Calculated properties

According to r2SCAN, tetragonal MnSn₂ (space group I4/mcm) has a largest spin moment within a sphere of 3.58 μB. When it is measured, the ordered moment is 2.36 μB (CuAl2 (C16) type, for Mn, 77 K, neutron diffraction).